Computed values

HSE06//r2SCAN+rVV10 predicts that the removal of one surface atom as GeCl2(g) on germanium (100)-(2×1) whose dimers each hold one OH and one hydrogen, all OH on the same side of the row, after 3.1 OH per nm² are replaced by chlorine (lateral cell area of 1.28 nm²) (remark: not checked against measurements; an upper bound) has a removal energy (at the easiest site found, with any ligands taken from the surface) of 4.07 eV.

HSE06//r2SCAN+rVV10 predicts that the removal of one surface atom as H2O(g) on rearranged configuration of a-Al2O3 with surface OH after HF adsorption at 3.6 molecules/nm² (lateral cell area of 1.11 nm²) (remark: not checked against measurements; a rebuilt layer, which a real surface needn't reach; an upper bound; one patch of a glass that a learned potential made) has a removal energy (at the easiest site found, with any ligands taken from the surface) of 0.94 eV.

rev-vdW-DF2//r2SCAN+rVV10 gives the removal of one surface atom as CH4(g) on 4H-SiC(000-1) slab whose top C atoms each carry one H, after adsorbing 4.1 H per nm² (lateral cell area of 0.98 nm²) (remark: not checked against measurements; a rebuilt layer, which a real surface needn't reach; an upper bound; on the hexagonally stacked one of this polytype's two terraces) a removal energy (at the easiest site found, with any ligands taken from the surface) of 1.90 eV.

rev-vdW-DF2//r2SCAN+rVV10 predicts that the removal of one surface atom as AuF(g) on initially clean Au(111) after adsorption of 27.5 F atoms per nm² (lateral cell area of 0.87 nm²) (remark: not checked against measurements; a rebuilt layer, which a real surface needn't reach; an upper bound) has a removal energy (at the easiest site found, with any ligands taken from the surface) of 3.10 eV.

RPBE//r2SCAN+rVV10 gives the removal of one surface atom as NH3(g) on H/β-Si3N4(0001) (reconstructed, no other adsorbates, H coverage 9.3 nm⁻²) (lateral cell area of 1.50 nm²) (remark: not checked against measurements; a rebuilt layer, which a real surface needn't reach; an upper bound) a removal energy (at the easiest site found, with any ligands taken from the surface) of 4.24 eV.

HSE06//r2SCAN+rVV10 predicts that the removal of one surface atom as SiF4(g) on F adsorbed on clean Si(111)-2×2 (adatom and rest-atom structure), 11.7 atoms/nm² (lateral cell area of 1.53 nm²) (remark: not checked against measurements; a rebuilt layer, which a real surface needn't reach; an upper bound) has a removal energy (at the easiest site found, with any ligands taken from the surface) of 1.57 eV.

HSE06//r2SCAN+rVV10 predicts that the removal of one surface atom as ZrBr4(g) on rearranged form of bare monoclinic ZrO2(001), after adsorbing 11.2 HBr per nm² (1.07 nm² cell) (remark: not checked against measurements; a rebuilt layer, which a real surface needn't reach; an upper bound) has a removal energy (at the easiest site found, with any ligands taken from the surface) of 0.40 eV.

rev-vdW-DF2//r2SCAN+rVV10 gives the removal of one surface atom as AgO(g) on initially clean Ag(100) after adsorption of 12.0 O atoms per nm² (lateral cell area of 1.33 nm²) (remark: not checked against measurements; a rebuilt layer, which a real surface needn't reach; an upper bound) a removal energy (at the easiest site found, with any ligands taken from the surface) of 4.18 eV.

r2SCAN+rVV10 gives the removal of one surface atom as AlBr3(g) on AlN(0001) with 75% of the surface Al atoms terminated by NH2 and 25% by NH3, after replacement of 9.0 NH2/nm² with Br (lateral cell area of 1.00 nm²) (remark: not checked against measurements; a rebuilt layer, which a real surface needn't reach; an upper bound; the polar slab has an unscreened field) a removal energy (at the easiest site found, with any ligands taken from the surface) of 1.36 eV.

HSE06//r2SCAN+rVV10 predicts that the removal of one surface atom as TiF4(g) on bare TiO2-terminated tetragonal SrTiO3(001) after adsorption of 14.9 HF per nm² (lateral cell area of 1.21 nm²) (remark: not checked against measurements; a rebuilt layer, which a real surface needn't reach; an upper bound) has a removal energy (at the easiest site found, with any ligands taken from the surface) of 2.90 eV.

r2SCAN+rVV10 gives the removal of one surface atom as Rh(g) on initially clean Rh(100) after adsorption of 7.0 Br atoms per nm² (lateral cell area of 1.15 nm²) (remark: not checked against measurements; an upper bound; its electronic state is in doubt; r2SCAN+rVV10's magnetism here may be an artefact) a removal energy (at the easiest site found, with any ligands taken from the surface) of 5.84 eV.